SiGe (Cm), -3% axial strain in the [100] direction
functional: revTPSS
remark: doubtful: so small a gap may close between the k-points
calculated band gap: 0.02 eV
expt.: Si0.5Ge0.5 (alloy, amorphous): optical gap 1.45 eV (film, hydrogenated a-Si,Ge:H, about 50 at.% Ge, glow discharge, Tauc plot)

MgSnSTe (P4/mmm), under an applied pressure of 1 GPa
functional: GGA-PBEsol
calculated band gap: 0.00 eV